Simulation summary

Formula, System, Functional, Remark, Bader charge of the reacting O atom at the transition state [e], Bader charge of the reacting Si atom at the transition state [e], Bader charge of the reacting C atom at the transition state [e], Bader charge of the reacting F atom at the transition state [e]
amorphous SiO₂ with a surface OH concentration of 4.1 × 10¹⁴ cm⁻², "etch step (*O)3SiF + CH2F2(g) → (*O)2SiF2 + *OCH2F (CH2F2 breaking the Si-O back bond), at the Si that starts bonded to F at 1.58, O at 1.60, O at 1.61 and O at 1.63 Å, whose 1.63 Å bond breaks, 1.45 nm² cell", r²SCAN+rVV10, "one patch of a glass that a learned potential made; one site of one small amorphous model; the reference surface relaxed to a lower form; the surface is metastable, as it has a lower form; charges from the smooth valence density", -1.53, 3.28, 0.82, -0.82